DFT results

1. Si(111) covered by 1 ML H (one per top Si atom), etch step (*Si)3SiH + F2(g) → (*Si)2SiHF + *SiF (F2 breaking the Si-Si back bond), in-plane supercell area: 1.15 nm2: rev-vdW-DF2//r2SCAN+rVV10 (remark: not checked against measurements) reaction energy (from the separated reactants to the product) -6.19 eV